Calculated properties

compound	case	method	remark	energy difference from the polar Pca2_1 phase, E − E(Pca2_1) [meV per formula unit]
antipolar orthorhombic HfO2 (Pbca) with 3.12 cat.% La, 3.12 cat.% Sc and charge-compensating oxygen vacancies (1.56% of O sites)	zero stress, one Hf30LaScO63 special quasirandom structure (SQS)	r2SCAN+rVV10	not checked against measurements	-18.2
Al-doped monoclinic ZrO2 (P21/c) with 6.25% of cation sites doped, charge-compensating O vacancies on 1.56% of O sites and uncompensated O vacancies on a further 3.12%	zero stress, one Zr30Al2O61 special quasirandom structure (SQS)	PBEsol	not checked against measurements	-13.1
antipolar Pbca-Hf0.5Zr0.5O2 with 3.12% of the host cations replaced by barium and 1.56% of the oxygen sites left vacant to compensate	zero stress, one Zr16Hf15BaO63 special quasirandom structure (SQS)	LDA	not checked against measurements	-15.4
cerium-substituted ZrO2 in the antipolar Pbca structure with a dopant cation fraction of 6.25% and plane-by-plane filling of contiguous cation planes normal to the polar cell's b axis	Zr30Ce2O64 cell at its equilibrium lattice parameters	PBEsol	not checked against measurements	-8.4
antipolar Pbca-Hf0.5Zr0.5O2 with 3.12% of the host cations replaced by indium and 3.12% by tantalum	zero stress, one Hf15Zr15InTaO64 special quasirandom structure (SQS)	PBEsol	not checked against measurements	-14.2
tetragonal P42/nmc Hf0.75Zr0.25O2	zero stress, one Hf24Zr8O64 special quasirandom structure (SQS)	LDA	the same calculation in r2SCAN+rVV10 missed its lab check	53.7
P21/c monoclinic phase of ZrO2 with La dopants at 6.25% of cation sites and charge-neutralizing O vacancies at 1.56% of sites	zero stress, one Zr30La2O63 special quasirandom structure (SQS)	r2SCAN+rVV10	not checked against measurements	-9.7
monoclinic (P21/c) HfO2 with Al on 6.25% and Ce on 3.12% of cation sites and compensating vacancies on 1.56% of O sites	zero stress, one Hf29Al2CeO63 special quasirandom structure (SQS)	LDA	not checked against measurements	-37.9